When the (100) surface of Zr8Au in I4/mmm (9.5 Å film) is calculated with r²SCAN, the near-Fermi-level density of states (DOS, window half-width ≈ 0.2 eV) is 1.224 states/eV per atom. When a (100)-oriented CLa6N2 surface in P-1 (10.7 Å film) is calculated with MACE-MPA-0 (machine-learned potential) (remark: doubtful), the E_surf is 0.65 J m⁻². When a (010)-oriented Cs2F4H2Si surface in C2/m (8.8 Å film) is calculated with PBEsol, the EA is 1.80 eV. When a (100)-oriented Ag2Al surface in C2/c (10.6 Å film) is calculated with EAM (force field), the E_surf is 1.09 J m⁻².